Computed values

r2SCAN+rVV10 gives tetragonal (P42/nmc) HfO2 with Al on 12.5% of the cation sites and compensating vacancies on 3.12% of the O sites, with the dopants clustered on neighbouring sites (σ = 0, Hf28Al4O62 supercell) (remark: this method missed its lab check; the tetragonal cell is distorted, and is tetragonal only on average) a mean static k value at fixed strain of 26.6, a minimum principal value of the static relative permittivity tensor at fixed strain of 17.2, an intermediate principal component of the static permittivity tensor (clamped) of 28.1 and a largest principal static dielectric constant at fixed strain of 34.6.